DFT results

| Crystal | Case | Theory | C_Q(⁶⁷Zn) [MHz] | Integrated spin magnetization in the atom's Voronoi volume [electrons] |
|---|---|---|---|---|
| wurtzite zinc monoxide | complex of substitutional nitrogen on the oxygen site and a vacant zinc site, charge +1, spin 1, about C1 symmetry, nucleus: Zn with 3 O at 1.92 to 1.94 Å and 1 N at 2.16 Å, 2.16 Å from the atom with the most spin | DD-PBE0 on HSE06 geometries | 31.3 | 0.054 |